DFT results

Task: estimate the PBE result for a sheet of Zr2Sn2S4Te3Se (remark: doubtful).
Answer: work function 5.5 eV

Q: What does HSE06 give for the neutral Te_Sb defect (site 1 of 3) in a sheet of BiSb3Te6 (20-atom host supercell) (remark: doubtful)?
A: The work function is 4.6 eV.

Task: estimate the PBEsol result for the (11-20) surface of FePtNi (P3m1) (4.0 Å film).
Answer: work function 4.8 eV

Task: estimate the r2SCAN+rVV10+SOC result for a (010) film of AuPtSn8 (around 12 Å in thickness, indices relative to the ordered structure's axes, outermost Sn exchanged for Ga).
Answer: work function 4.0 eV